DFT results

Calculations on CsFe2P4 [I4/mmm] (double counting: fixed, bands: pbesol, kelvin: 600) with PBEsol+DMFT at 600 K with a fixed double counting, paramagnetic yield a paramagnet's gap by DMFT of 0.0 eV, a mass enhancement by DMFT of 1.91, an electronic heat capacity coefficient γ by DMFT, per formula unit of 24.5 mJ/(mol K²), a paramagnet's largest lasting local moment along one axis by DMFT of 0.87 μB and a largest instantaneous local moment along one axis by DMFT of 1.96 μB.